| Crystal | Symmetry | Method | Vibrational free energy (50 K) [meV/atom] | Vibrational free energy (100 K) [meV/atom] | Vibrational free energy (200 K) [meV/atom] | Vibrational free energy (298 K) [meV/atom] | Vibrational free energy (600 K) [meV/atom] | Vibrational free energy (1000 K) [meV/atom] |
|---|---|---|---|---|---|---|---|---|
| tetragonal Cu2CaSrF8 | I-4 | r2SCAN | 45 | 43 | 28 | 5 | -107 | -314 |